Simulation summary

A neutral Ir vacancy in CaIr4Si2 in P42/mnm (28-atom cell, from the pure elements) was studied in OFR2 (remark: doubtful: it includes the strain energy of another functional's geometry), where its formation energy equals 1.80 eV. Sc8As2Se5S in Immm was studied in PET-OMAD-S (machine-learned potential), where its transverse speed of sound in a polycrystal equals 3.089 km/s and its elastic Debye temperature equals 381.5 K.